DFT-PBE predicts that B1 lithium chloride (+1.6% [001] uniaxial strain) has a softest optical mode frequency at q = 0 (negative if unstable) of 127.2 cm^-1, an ε∞ (isotropic average) of 2.938, a static refractive index n(0) averaged over directions of 1.714 and an optical birefringence (extraordinary minus ordinary) of 0.000. Measurements on unstrained LiCl (rocksalt, Fm-3m) find an electronic permittivity of 2.7 (long-wavelength electronic) and a refractive index of 1.66 (single crystal).
SevenNet-0 (machine-learned potential) gives the Pd-Cu-Sn compound PdCuSn₂ (P3̄m1, #164) a softest optical mode frequency at q = 0 (negative if unstable) of 91.71 cm^-1.
MACE-MPA-0 (machine-learned potential) predicts that GeSiC₂ (P3m1, #156) (under biaxial strain of +3.6% in the (112̄0) plane) has a softest optical mode frequency at q = 0 (negative if unstable) of 189.3 cm^-1.
EAM (force field) predicts that AgZr2 (I4/mmm) (remark: doubtful: it relaxed to a cell whose proportions differ from the given one's by over 8%) has a softest optical mode frequency at q = 0 (negative if unstable) of 143.3 cm^-1.
MACE-MPA-0 (machine-learned potential) predicts that PtLiSi (platinum lithium silicide) (F4̄3m, #216) (under biaxial strain of +3% in the (001) plane) has a softest optical mode frequency at q = 0 (negative if unstable) of 220.5 cm^-1.
PBEsol+D3(BJ) predicts that CaMgZn₄As₄ (calcium magnesium zinc arsenide) (P2/m, #10) has a softest optical mode frequency at q = 0 (negative if unstable) of 58.26 cm^-1.
DFT-PBEsol predicts that Cu2O (Pn-3m) (+2.4% biaxial strain in the (111) plane) has a softest optical mode frequency at q = 0 (negative if unstable) of 58.25 cm^-1.
DFT (LDA) gives In₂GaAl₃N₆ (indium gallium aluminum nitride) (P3m1, #156) a softest optical mode frequency at q = 0 (negative if unstable) of 80.22 cm^-1, an ε∞ (isotropic average) of 6.870, a static refractive index n(0) averaged over directions of 2.621 and an optical birefringence (extraordinary minus ordinary) of 0.076.
PET-OMat-S+D3(BJ) (machine-learned potential) gives YSc2In3N6 (Cm) a softest optical mode frequency at q = 0 (negative if unstable) of 107.6 cm^-1.
MACE-MPA-0 (machine-learned potential) gives SnPb₂Se₂Te (Immm, #71) a softest optical mode frequency at q = 0 (negative if unstable) of -35.93 cm^-1.
DFT-PBEsol predicts that Ta₂O₅ (tantalum pentoxide) (Pmmn, #59) has a softest optical mode frequency at q = 0 (negative if unstable) of 23.19 cm^-1.
DFT-PBE gives TiO2 (P3221) (-1.6% biaxial strain in the (0001) plane) a softest optical mode frequency at q = 0 (negative if unstable) of -28.11 cm^-1.
DFT-r2SCAN gives MgZnO₂ (magnesium zinc oxide) (P3̄m1, #164) (-2.4% [112̄0] uniaxial strain) a softest optical mode frequency at q = 0 (negative if unstable) of 81.48 cm^-1.
DFT-PBE gives ScAlN₂ (scandium aluminum nitride) (P3m1, #156) (under 20 GPa) a softest optical mode frequency at q = 0 (negative if unstable) of 149.7 cm^-1, an ε∞ (isotropic average) of 6.108, a static refractive index n(0) averaged over directions of 2.471 and an optical birefringence (extraordinary minus ordinary) of 0.130.
PET-OMat-S (machine-learned potential) gives ZnMnO₃ (zinc manganese oxide) (I4/mcm, #140) a softest optical mode frequency at q = 0 (negative if unstable) of -288.6 cm^-1.
SevenNet-0 (machine-learned potential) gives Zr₂NSe (R3̄m, #166) a softest optical mode frequency at q = 0 (negative if unstable) of 116.0 cm^-1.
SevenNet-0 (machine-learned potential) gives Zn₄Na₄AsP₃ (P4̄3m, #215) a softest optical mode frequency at q = 0 (negative if unstable) of -66.75 cm^-1.
MACE-MPA-0 (machine-learned potential) gives MgGa₂N₂ (magnesium gallium nitride) (R3̄m, #166) a softest optical mode frequency at q = 0 (negative if unstable) of 71.72 cm^-1.
PBE+D3(BJ) gives Bi2Te2Se (R-3m) (-3% biaxial strain in the (0001) plane) a softest optical mode frequency at q = 0 (negative if unstable) of 40.85 cm^-1.
DFT (LDA) gives InBC (P6̄m2, #187) a softest optical mode frequency at q = 0 (negative if unstable) of -124.3 cm^-1.
DFT-PBEsol predicts that GaScGeSiO₇ (P1, #1) (-3% (001) biaxial strain, out-of-plane dimension fixed) has a softest optical mode frequency at q = 0 (negative if unstable) of 131.5 cm^-1, an ε∞ (isotropic average) of 3.740 and a static refractive index n(0) averaged over directions of 1.934.
GFN1-xTB (tight binding) gives GeSi₃ (R3m, #160) (under biaxial strain of -2% in the (0001) plane) a softest optical mode frequency at q = 0 (negative if unstable) of 77.63 cm^-1.
DFT-PBEsol predicts that a two-dimensional structure of SnS₂ (tin disulfide) has a softest optical mode frequency at q = 0 (negative if unstable) of 193.1 cm^-1.
DFT-PBE predicts that the Li-Rh-Ga compound Li₂RhGa (F4̄3m, #216) has a softest optical mode frequency at q = 0 (negative if unstable) of 168.7 cm^-1.
DFT (LDA) gives BN (boron nitride) (Fmm2, #42) a softest optical mode frequency at q = 0 (negative if unstable) of 761.5 cm^-1.
DFT-PBEsol predicts that LiBiO₃ (lithium bismuthate) (P2₁/c, #14) (lattice parameters set to LiNbO₃ values) has a softest optical mode frequency at q = 0 (negative if unstable) of 52.68 cm^-1.
PET-OMAD-S+D3(BJ) (machine-learned potential) predicts that YSc3InN5 (Cm) has a softest optical mode frequency at q = 0 (negative if unstable) of 136.2 cm^-1.
PET-OMat-S (machine-learned potential) predicts that CeCrAsS (P4/nmm) has a softest optical mode frequency at q = 0 (negative if unstable) of 63.55 cm^-1.
DFT-r2SCAN predicts that InAlSb₂ (indium aluminum antimonide) (R3m, #160) has a softest optical mode frequency at q = 0 (negative if unstable) of 42.33 cm^-1.
EAM (force field) gives the Ti-W-Al compound TiWAl₆ (P4/mmm, #123) (-2.4% (001) biaxial strain, out-of-plane dimension fixed) (remark: doubtful: it relaxed to a cell whose proportions differ from the given one's by over 8%) a softest optical mode frequency at q = 0 (negative if unstable) of 100.8 cm^-1.
PET-MAD-S 1.6 (machine-learned potential) gives HfSiO₄ (hafnium silicate) (Cmmm, #65) (under biaxial strain of +2.4% in the (001) plane) a softest optical mode frequency at q = 0 (negative if unstable) of 168.6 cm^-1.
DFT-PBEsol gives the Mo-Rh compound MoRh (R3̄m, #166) (under biaxial strain of +2% in the (0001) plane) a softest optical mode frequency at q = 0 (negative if unstable) of 106.3 cm^-1.